Calculated properties

gaseous GaH(NH2)2, name: diamidohydridogallium / G0W0@ωB97X-D3(BJ)//ωB97X-D3(BJ) (remark: not checked against measurements) / binding energy of occupied level 2 (counted from the highest, with levels of like energy grouped) 10.2 eV / binding energy of occupied level 3 (counted from the highest, with levels of like energy grouped) 11.7 eV / binding energy of occupied level 4 (counted from the highest, with levels of like energy grouped) 12.9 eV / binding energy of occupied level 5 (counted from the highest, with levels of like energy grouped) 16.0 eV / binding energy of occupied level 6 (counted from the highest, with levels of like energy grouped) 16.4 eV / binding energy of occupied level 7 (counted from the highest, with levels of like energy grouped) 25.0 eV
amorphous Ga-Zn oxide (Ga:Zn = 1:5), O atom (bonded to 1 Ga and 3 Zn at 1.90 to 2.12 Å), defect-free, quenched sample 5 / LAK on r2SCAN geometries (remark: such values missed their lab check; a learned potential made the glass) / quadrupole coupling C_Q of ¹⁷O 3.26 MHz